Computed values

Fe3Pt5Co2 in P2/m, No. 10
functional: BEEF-vdW
net moment: 1.49 μB per atom